[r²SCAN+rVV10] FrH2 [C2/m]: me* at 2° from [101] = 0.61 m₀, me* at 14° from [10−1] = 0.66 m₀, electron effective mass along b = 2.0 m₀
[r²SCAN] ZrCaTeO6 [P-31c]: electron effective mass in the ab plane = 0.72 m₀, electron effective mass along the c axis = 6.2 m₀